When TiWInC (space group P63mc) is calculated with PET-OMat-S (machine-learned potential) (remark: without LO-TO splitting), the top zone-centre optical mode is 667 cm⁻¹.

When SiSH2 (space group Cm) is calculated with DFT-LDA (remark: without LO-TO splitting), the top zone-centre optical mode is 4040 cm⁻¹.

When RuB2 (space group Pmmn) is calculated with DFT (PBEsol) (remark: without LO-TO splitting), the top zone-centre optical mode is 836 cm⁻¹.

When Na2MgSiS4 (space group I-42m) is calculated with vdW-DF2 (remark: without LO-TO splitting), the top zone-centre optical mode is 470 cm⁻¹.

We ran r2SCAN meta-GGA on tetragonal Ti6Nb4CoPd (space group #139) ((110) in-plane biaxial strain of +0.5%) (remark: without LO-TO splitting) and found that its top zone-centre optical mode is 267 cm⁻¹.

We ran r2SCAN meta-GGA on orthorhombic Au3In (space group #59) ((001) in-plane biaxial strain of +0.75%) (remark: without LO-TO splitting) and found that its top zone-centre optical mode is 149 cm⁻¹.

When La3ScS6 (space group P3m1) is calculated with r2SCAN meta-GGA (remark: without LO-TO splitting), the top zone-centre optical mode is 338 cm⁻¹.

When monoclinic rubidium hydrosulfide (space group #11) (in the CsHS lattice) is calculated with r2SCAN meta-GGA (remark: without LO-TO splitting), the top zone-centre optical mode is 2654 cm⁻¹.

When rhombohedral In3Al2P2Sb3 (space group #160) is calculated with r2SCAN meta-GGA (remark: without LO-TO splitting), the top zone-centre optical mode is 416 cm⁻¹.

When tetragonal Au4GeBi2S (space group #139) is calculated with DFT (PBEsol) (remark: without LO-TO splitting), the top zone-centre optical mode is 180 cm⁻¹.

When cubic Mg4AlNbO8 (space group #216) is calculated with DFT (PBEsol) (remark: without LO-TO splitting), the top zone-centre optical mode is 833 cm⁻¹.

We ran r2SCAN meta-GGA on hexagonal Mo3N (space group #182) (in the Ti3N lattice) (remark: without LO-TO splitting) and found that its top zone-centre optical mode is 545 cm⁻¹.

When MgCdSn2P2As2 (space group P1) (+1.5% uniaxial strain along [100]) is calculated with HSEsol (remark: without LO-TO splitting), the top zone-centre optical mode is 360 cm⁻¹.

We ran HSE06 hybrid DFT on monoclinic magnesium metastannate (space group #11) (-1.6% [010] uniaxial strain) (remark: without LO-TO splitting) and found that its top zone-centre optical mode is 734 cm⁻¹.

When La2ScCu (space group P4mm) is calculated with DFT (PBEsol) (remark: without LO-TO splitting), the top zone-centre optical mode is 165 cm⁻¹.

When tetragonal V3TiRh2 (space group #99) is calculated with DFT (PBEsol) (remark: without LO-TO splitting), the top zone-centre optical mode is 324 cm⁻¹.

When trigonal CoPdNi4 (space group #156) (uniaxial [11-20] strain of +2.4%, laterally clamped) is calculated with PET-OMat-S (machine-learned potential) (remark: without LO-TO splitting), the top zone-centre optical mode is 277 cm⁻¹.

When tetragonal MgCu2HfTe4 (space group #121) is calculated with r2SCAN+D3(BJ) (remark: without LO-TO splitting), the top zone-centre optical mode is 254 cm⁻¹.

We ran r2SCAN meta-GGA on AlB2-type niobium diboride (space group #191) ((10-10) in-plane biaxial strain of -0.8%) (remark: without LO-TO splitting) and found that its top zone-centre optical mode is 821 cm⁻¹.

When trigonal NbV2SiC4 (space group #156) is calculated with MACE-MPA-0 (machine-learned potential) (remark: without LO-TO splitting), the top zone-centre optical mode is 655 cm⁻¹.

When orthorhombic phosphorus trifluoride (space group #40) (P = 1 GPa) is calculated with HSE06+D3(BJ) (remark: without LO-TO splitting), the top zone-centre optical mode is 868 cm⁻¹.

We ran PET-OMat-S (machine-learned potential) on hexagonal Cd2PbS3 (space group #186) (remark: without LO-TO splitting) and found that its top zone-centre optical mode is 278 cm⁻¹.

We ran DFT (PBEsol) on yavapaiite-type BaGeP2O8 (remark: without LO-TO splitting) and found that its top zone-centre optical mode is 1165 cm⁻¹.

We ran PET-OMat-S (machine-learned potential) on rhombohedral BaAg4As2 (space group #166) (remark: without LO-TO splitting) and found that its top zone-centre optical mode is 156 cm⁻¹.